Computed values

With r²SCAN, we obtain for a (110)-oriented tetragonal TaW2Mo4 surface (I4mm) (11.1 Å thin film) a specific surface energy of 3.21 J/m². Calculations on a (110)-oriented tetragonal Ir3CuAl4 surface (P4/mmm) (8.4 Å thin film) with GGA-PBEsol yield a specific surface energy of 1.95 J/m². Calculations on a (110)-oriented tetragonal ordered NiGa0.8Al0.2 surface (P4/mmm) (8.2 Å thin film) with r2SCAN+rVV10 yield a specific surface energy of 1.58 J/m². Calculations on the (111) surface of PdTl2Cl6 (Fm-3m) (11.2 Å film) with r²SCAN yield a specific surface energy of 0.09 J/m². With HSE12s, we obtain for a (100)-oriented orthorhombic PtAl3 surface (Pnma) (13.7 Å thin film) (remark: doubtful: it includes the strain energy of another functional's geometry) a specific surface energy of 1.66 J/m². With DFT-LDA, we obtain for a (010)-oriented monoclinic Cd3HgS3Se surface (Cm) (10.4 Å thin film) (remark: doubtful: it includes the strain energy of another functional's geometry) a specific surface energy of 0.46 J/m². With GGA-PBEsol, we obtain for the (100) surface of FrGaSSe (P-1) (16.6 Å film) a specific surface energy of 0.37 J/m². With HSE12s, we obtain for a (11-20)-oriented hexagonal GdGa2 surface (P6/mmm) (6.3 Å thin film) (remark: doubtful: it includes the strain energy of another functional's geometry) a specific surface energy of 1.37 J/m². With HSE, we obtain for a (010)-oriented orthorhombic Co2PtNi3 surface (Amm2) (5.1 Å thin film) (remark: doubtful: it includes the strain energy of another functional's geometry) a specific surface energy of 1.66 J/m². With r2SCAN+D3(BJ)+SOC, we obtain for a (110)-oriented tetragonal Zr2Ta2Rh surface (I4/mmm) (7.0 Å thin film) a specific surface energy of 2.52 J/m². Calculations on the (001) surface of Hf2CoAu (P21/m) (12.2 Å film) with r²SCAN yield a specific surface energy of 1.73 J/m². Calculations on a (10-10)-oriented hexagonal MoPt5 surface (P-62m) (12.4 Å thin film) with r2SCAN+SOC (remark: doubtful: it includes the strain energy of another functional's geometry) yield a specific surface energy of 2.09 J/m². With HSE, we obtain for a (010)-oriented monoclinic CoCu7 surface (P21/m) (5.0 Å thin film) (remark: doubtful: it includes the strain energy of another functional's geometry) a specific surface energy of 1.57 J/m². Calculations on a (110)-oriented cubic FrTlCl3 surface (Fm-3m) (7.8 Å thin film) with GGA-PBEsol yield a specific surface energy of 0.11 J/m². With LAK, we obtain for the (11-20) surface of NaInSe2 (R-3m) (7.9 Å film) (remark: doubtful: it includes the strain energy of another functional's geometry) a specific surface energy of 0.28 J/m². With PET-OMat-S (machine-learned potential), we obtain for the (100) surface of LaFeCN (P4/nmm) (5.4 Å film) a specific surface energy of 1.53 J/m². With r2SCAN+rVV10, we obtain for the (110) surface of Sc3BC3 (P4/mmm) (11.7 Å film) a specific surface energy of 1.46 J/m². With PET-OMat-S (machine-learned potential), we obtain for a (010)-oriented orthorhombic La5YIn6 surface (Immm) (7.7 Å thin film) a specific surface energy of 0.85 J/m². Calculations on the (11-20) surface of V3CoNi2Si3 (P3m1) (7.4 Å film) with MACE-MPA-0 (machine-learned potential) yield a specific surface energy of 1.58 J/m². Calculations on a (110)-oriented cubic ZrNiCuAl surface (F-43m) (8.6 Å thin film) with r²SCAN yield a specific surface energy of 1.88 J/m². With r2SCAN+SOC, we obtain for a (010)-oriented orthorhombic Pd2B surface (Pnnm) (7.6 Å thin film) (remark: doubtful: it includes the strain energy of another functional's geometry) a specific surface energy of 1.72 J/m². Calculations on a (100)-oriented tetragonal LaInO surface (P4/nmm) (4.0 Å thin film) with r2SCAN+D4 yield a specific surface energy of 0.84 J/m². Calculations on a (10-10)-oriented rhombohedral Sc2Rh4ZnSn surface (R-3m) (3.8 Å thin film) with GGA-PBEsol yield a specific surface energy of 1.96 J/m². Calculations on a (10-10)-oriented trigonal ordered TaW4.5Mo0.5 surface (P-3m1) (11.6 Å thin film) with r²SCAN yield a specific surface energy of 3.67 J/m². Calculations on a (100)-oriented tetragonal HfAsP surface (P4/nmm) (7.2 Å thin film) with SevenNet-l3i5 (machine-learned potential) yield a specific surface energy of 1.49 J/m². Calculations on a (010)-oriented triclinic BaCu2Sb2Se6 surface (P-1) (20.4 Å thin film) with GGA-PBEsol yield a specific surface energy of 0.10 J/m². Calculations on a (001)-oriented monoclinic Fe3Si4 surface (C2/m) (8.9 Å thin film) with HSE (remark: doubtful: it includes the strain energy of another functional's geometry) yield a specific surface energy of 1.56 J/m². Calculations on a (010)-oriented orthorhombic CdHg2Zn2Se5 surface (Imm2) (8.3 Å thin film) with HSE yield a specific surface energy of 0.24 J/m². With MACE-MPA-0 (machine-learned potential), we obtain for the (100) surface of La2PdO2 (I4/mmm) (3.9 Å film) a specific surface energy of 0.69 J/m². With GGA-PBEsol, we obtain for a (11-20)-oriented hexagonal Ta4GaGeC2 surface (P-6m2) (7.9 Å thin film) a specific surface energy of 2.76 J/m². With SevenNet-l3i5 (machine-learned potential), we obtain for a (100)-oriented orthorhombic IrRh surface (Pmmn) (12.1 Å thin film) a specific surface energy of 2.24 J/m². With HISS, we obtain for a (010)-oriented orthorhombic Lu2S2Te surface (Immm) (5.2 Å thin film) (remark: doubtful: it includes the strain energy of another functional's geometry) a specific surface energy of 0.39 J/m².